First-principles data

| Crystal | Space group | Case | Theory | Remark | Result |
|---|---|---|---|---|---|
| isolated neutral Be–Ba atom pair | - | lowest unrestricted SCF solution located | scalar-relativistic r2SCAN | - | N↑ − N↓ at 2 Å separation 2; N↑ − N↓ at 2.2 Å separation 2; N↑ − N↓ at 2.4 Å separation 2; N↑ − N↓ at 2.6 Å separation 2 |
| gaseous AsCl3 | - | name: arsenic trichloride | B2GP-PLYP-D3(BJ)//ωB97X-D3(BJ) | - | first vertical ionization energy 10.74 eV |
| isolated neutral Sc–Tl atom pair | - | lowest state found, head-on (180° c.m. scattering), c.m. energies | scalar-relativistic r2SCAN | not checked against measurements | minimum interatomic separation R$_{min}$ in a collision at 300 eV 0.885 Å; minimum interatomic separation R$_{min}$ in a collision at 1000 eV 0.646 Å; minimum interatomic separation R$_{min}$ in a collision at 3000 eV 0.4569 Å |
| the gas-phase dissociation Ru(dmae) → Ru + dmae | - | dmae: 2-dimethylaminoethoxo | r2SCAN-D4//ωB97X-D3(BJ) | not checked against measurements; a ground state's spin is unsure; an atom's spin-orbit lowering may be too small | bond dissociation energy at 0 K 3.05 eV |
| vacuum-separated ZrO$_2$ (101) slab containing 5 cation planes and constructed from the tetragonal structure (space group P42/nmc) | - | Miller indices based on a 3.6 × 3.6 × 5.2 Å unit cell, replacement of 3 O with 2 N, 1 such per 45 Å² cell on each surface | LDA on r2SCAN+rVV10 geometries | not checked against measurements; it may have no barrier to the lower form; only metastable | surface formation energy (mean of both faces, relative to the crystal and free NH3 and H2O at 0 K) 3.15 J/m²; energy with respect to the bulk monoclinic (P21/c) phase and isolated NH$_3$ and H$_2$O molecules at 0 K 948.0 meV per cation; energy to replace 3 O of the bare film with 2 N, using NH$_3$ and producing H$_2$O (negative if favored) 4.928 eV; abs. face-to-face vacuum-level offset 0.32 eV |
| WSi2 | I4/mmm | free-standing 1.65 nm diameter [110] nanowire, 72 atoms per repeat, as W24Si48, 300 K, current along the wire | RPBE on rescaled r2SCAN geometries | not checked against measurements; functionals differ widely on its moments; its moments gain little, and may vanish with more k-points; the k-mesh may miscount a channel | conductance in the ballistic limit 4.79 G₀; ballistic conductance normalised to cross-sectional area 0.171 ×10¹⁵ S/m²; ballistic conductance per unit area relative to bulk 1.29; conductivity relative to bulk at the same constant relaxation time 0.270; majority-spin fraction of the ballistic conductance 55 % |
| amorphous indium-zinc oxide (1:3 In:Zn) | - | O atom (neighbours Zn at 1.89 Å (which has 4 O), Zn at 1.93 Å (4 O), Zn at 1.95 Å (4 O), Zn at 1.96 Å (4 O)), defect-free, melt-quenched sample 4 | r2SCAN | not checked against measurements; a learned potential made the glass | O 1s XPS binding energy shift (initial-state approximation) referenced to the mean of all O sites in the defect-free film -0.21 eV |
| germanium–chlorine bond cleavage in Ge(OH)$_3$-Cl by H$_3$PO$_4$ under aqueous conditions | - | with 3 extra explicit water molecules and 1 M etchant, via an associative route | LC-ωPBE-D3(BJ)/SMD//B3LYP-D4 | this method missed its lab check | ΔG(separated reactants → product complex) at 25 °C 15.3 kJ/mol |